Crystal  System  Method  Remark  Result
a-SiO2 after densification  reaction Si-O + HCl → Si-Cl + H-O of one molecule with one Si-O bond, for cleavage of one 1.64 Å bond selected for a low transition-state energy, where the attacked Si has 4 O neighbors and the departing O has 2 Si neighbors, with an Si–O–Si angle of 133°  r2SCAN on r2SCAN+rVV10 geometries  barely checked against measurements; the glass is a bond-switching model; probably about 0.2 eV too low, to judge by coupled cluster on molecules; a higher saddle may lie on the way  E_TS (vs. free gas + empty glass) 0.94 eV; E_act with respect to the molecule's most favorable state next to the bond 0.63 eV
surface reaction SiH2Cl2_ad → SiH2Cl_ad + Cl_ad on Si-terminated TaSi2(10-12) in the presence of 6.5 coadsorbed I per nm²  lateral cell area: 1.53 nm²  r2SCAN+rVV10//rev-vdW-DF2  the same calculation in rev-vdW-DF2 missed its lab check on clean surfaces' barriers; the surface itself rearranges; an adsorbed state may be short-lived; it may split as it lands; the layer rearranges into a higher form than its reference, and a lower one may exist; the search may have missed a lower arrangement of the layer  forward activation barrier from the adsorbed reactant 2.25 eV
In-Ga-Zn oxide (amorphous, 3:2:1 metal atomic ratio)  O atom (neighbours Ga at 1.84 Å (which has 5 O), Ga at 1.87 Å (5 O), Zn at 1.94 Å (5 O); 2.4 Å from the defect) at interstitial H (charge -1; as H on metal; nearest metals In at 1.8 Å, Ga at 2.5 Å, Zn at 2.7 Å, In at 3.0 Å and Ga at 3.1 Å)  r2SCAN ΔSCF  not checked against measurements; a learned potential made the glass; usually not the lowest form at this charge; without the cell's charged background, about 0.2 eV higher per unit of positive charge  O 1s core-level binding energy shift relative to the O average in the defect-free film -0.46 eV
lone Pd adatom at a square-microfaceted A step on Rh(111)  -  transition-state theory on RPBE with PBEsol's prefactor  the same calculation in r2SCAN+rVV10 missed its lab check on barriers; the prefactor is assumed, and may be tenfold off  per-path rate constant for interlayer exchange down the step at 25 °C 0.42 s⁻¹; per-path rate constant for interlayer exchange down the step at 100 °C 140 s⁻¹; per-path rate constant for interlayer exchange down the step at 250 °C 110000 s⁻¹; per-path rate constant for interlayer exchange down the step at 400 °C 4.4e+06 s⁻¹